BaPbMnTiO6 (R3m, no. 160); r2SCAN+U; formation energy per atom -2.49 eV per atom
Li2CrF4 (C2/m, no. 12); r2SCAN+U; formation energy per atom -2.95 eV per atom
ScGa(BO3)2 (R-3, no. 148); r²SCAN; formation energy per atom -2.81 eV per atom
WSi2 (tungsten silicide) (P2/m, no. 10); r²SCAN; formation energy per atom -0.28 eV per atom; vs lab value: WSi2 (I4/mmm): formation enthalpy -91.8 kJ/mol, or -0.317 eV/atom
TiGe2O6 (P42/mnm, no. 136); r²SCAN; formation energy per atom -2.29 eV per atom
Mg5Al7O16 (P2/m); r²SCAN; formation energy per atom -3.11 eV per atom
Pd2CuZn2Al (P212121, no. 19); r²SCAN; formation energy per atom -0.50 eV per atom
VWIr6 (P-6m2); r²SCAN; formation energy per atom -0.47 eV per atom
CdCN2 (cadmium carbodiimide) (R-3m, no. 166); HSE; formation energy per atom 0.09 eV per atom
PbSe4 (P21, no. 4); r2SCAN+rVV10; formation energy per atom -0.24 eV per atom
Sn6Ge7Te10S3 (R3, no. 146); r2SCAN+rVV10; formation energy per atom -0.17 eV per atom
Al11O15N (P1, no. 1); r2SCAN+rVV10; formation energy per atom -3.18 eV per atom